{"compound": "zinc iron tungsten oxide Zn₂FeWO₆", "space_group": "P2₁/c, no. 14", "method": "r2SCAN+U", "O 2p PDOS per atom integrated over occupied states": 5.1, "occupied O 2p band center relative to the valence band maximum [eV]": -4.04}
{"compound": "intermetallic Sc₃CoRu₂Ga₃", "space_group": "P6̄2m, no. 189", "method": "DFT (r2SCAN)", "heat of formation [eV/atom]": -0.5}
{"compound": "intermetallic Ti₂Ga", "space_group": "Cmcm, no. 63", "method": "DFT (r2SCAN)", "C11 [GPa]": 156, "C12 [GPa]": 83.7, "C13 [GPa]": 95.5, "C22 [GPa]": 211, "C23 [GPa]": 47.8, "C33 [GPa]": 206}
{"compound": "barium telluride BaTe₂", "space_group": "C2/c, no. 15", "method": "r2SCAN+rVV10", "G-modulus [GPa]": 11.3, "elastic modulus [GPa]": 29.8, "Poisson's ratio σ": 0.32, "crystal density [g/cm3]": 5.38, "incompressibility K [GPa]": 26.7, "universal anisotropy factor AU": 2.2}
{"compound": "MnCu3", "space_group": "I4/mmm", "method": "DFT (r2SCAN)", "g(EF) [per eV per atom]": 0.26}
{"compound": "Nb₉O₂₁(PO₄)", "space_group": "I4̄, no. 82", "method": "GW (G₀W₀@r2SCAN)", "calculated smallest valence-to-conduction band separation at the same k-point [eV]": 4.13, "QP renormalization factor Z_VBM": 0.74, "quasiparticle weight at the conduction band minimum": 0.79, "calculated E_gap with SO coupling [eV]": 4.01, "calculated smallest same-k valence-to-conduction gap with SOC [eV]": 4.12}
{"compound": "radium yttrium bismuth oxide Ra₂YBiO₆", "space_group": "Fm3̄m, no. 225", "method": "DFT (r2SCAN)", "mean atoms-in-molecules (AIM) basin volume for Ra [Å^3]": 26.3, "mean atoms-in-molecules (AIM) basin volume for Y [Å^3]": 11.9, "mean atoms-in-molecules (AIM) basin volume for Bi [Å^3]": 12.1, "mean atoms-in-molecules (AIM) basin volume for O [Å^3]": 14.5}
{"compound": "Pt8SiB2", "space_group": "C2/m", "method": "DFT (r2SCAN)", "platinum 5d density of states at the Fermi energy per eV per platinum atom": 0.31, "silicon 3p density of states at the Fermi energy per eV per silicon atom": 0.16, "boron 2p density of states at the Fermi energy per eV per boron atom": 0.12}
{"compound": "PdPtAgZn", "space_group": "P4mm", "method": "DFT (r2SCAN)", "imaginary part of the dielectric constant due to interband transitions at 3 eV": 10, "imaginary part of the dielectric constant due to interband transitions at 5 eV": 4.9}
{"compound": "gold tin selenide AuSnSe₂", "space_group": "R3̄m, no. 166", "method": "DFT (r2SCAN)", "DOS(EF) (with SOC) [per eV per atom]": 0.22}
{"compound": "FeSb3(PO4)6", "space_group": "R3", "method": "r2SCAN+U", "d ln M/d ln V": 0.01, "incompressibility K [GPa]": 67.7}
{"compound": "intermetallic CaRhIr₂Al₄", "space_group": "R3̄m, no. 166", "method": "DFT (r2SCAN)", "Drude plasma frequency [eV]": 3.46, "root mean square (RMS) electron velocity on the Fermi surface [×10⁵ m/s]": 7.92, "figure of merit ρ0λ [×10⁻¹⁶ Ω m²]": 34.8, "smallest principal plasma frequency [eV]": 1.28, "largest principal value of ωp [eV]": 4.14, "ρ0λ along the best axis [×10⁻¹⁶ Ω m²]": 24.9}
{"compound": "monoclinic SmPO₄", "method": "DFT (r2SCAN)", "nearest-neighbour P–O distance [Å]": 1.53, "nearest-neighbour Sm–O distance [Å]": 2.40}
{"compound": "TmCoC2", "space_group": "Amm2", "method": "DFT (r2SCAN)", "mean atoms-in-molecules (AIM) basin volume for Tm [Å^3]": 13.0, "mean atoms-in-molecules (AIM) basin volume for Co [Å^3]": 12.0, "mean atoms-in-molecules (AIM) basin volume for C [Å^3]": 10.3}
{"compound": "chromium molybdenum oxide CrMoO₄", "space_group": "Cmmm, no. 65", "method": "r2SCAN+U", "bulk modulus K [GPa]": 240}
{"compound": "Ba(OH)Br", "space_group": "Pnma", "method": "DFT (r2SCAN)", "density of states effective mass for electrons [m₀]": 0.39, "effective density of states for electrons at T = 300 K [cm⁻³]": 6.2e+18, "energy difference between the first and second conduction bands [eV]": 0.24, "mh* [m₀]": 2.4, "valence band DOS mass [m₀]": 2.3, "valence-band effective DOS at 300 K [cm⁻³]": 8.5e+19}
{"compound": "Na₂Pd(SeO₃)₂", "space_group": "C2/m, no. 12", "method": "DFT (r2SCAN)", "energy above hull (E_hull) [meV/atom]": 4, "atomisation energy per atom [eV/atom]": 3.75, "crystal density [g/cm3]": 3.88}
{"compound": "potassium molybdenum chloride K₃MoCl₆", "space_group": "P2₁/c, no. 14", "method": "r2SCAN+U+rVV10", "C11 [GPa]": 39.1, "C12 [GPa]": 18.3, "C13 [GPa]": 13.6, "C22 [GPa]": 32.6, "C23 [GPa]": 15.2, "C33 [GPa]": 36.2}
{"compound": "zirconium iridium phosphide Zr₂Ir₄P₃", "space_group": "P6̄2m, no. 189", "method": "DFT (r2SCAN)", "calculated E_gap with SO coupling [eV]": 0.00}
{"compound": "CsCoOsP2", "space_group": "I-4m2", "method": "DFT (r2SCAN)", "imaginary part of the dielectric constant due to interband transitions at 3 eV": 7.3, "imaginary part of the dielectric constant due to interband transitions at 5 eV": 4.0}
{"compound": "La2Y3Pt4", "space_group": "P21/c", "method": "DFT (r2SCAN)", "heat of formation [eV/atom]": -1.2}
{"compound": "AgAuF4", "space_group": "Immm", "method": "r2SCAN+rVV10", "b-axis electron effective mass [m₀]": 1.6, "electron effective mass along [100] [m₀]": 7.0, "electron mass parallel to the c-axis [m₀]": 43}
{"compound": "dysprosium nickel indium germanide Dy₄Ni₂InGe₄", "space_group": "C2/m, no. 12", "method": "DFT (r2SCAN)", "C44 [GPa]": 73.9, "C55 [GPa]": 51.3, "C66 [GPa]": 71.6, "C15 [GPa]": -13.6, "C25 [GPa]": 7.2, "C35 [GPa]": 3.1}
{"compound": "Cs₅Rb₂OCl", "space_group": "Cmc2₁, no. 36", "method": "r2SCAN+rVV10", "cell volume per atom [Å³ per atom]": 70}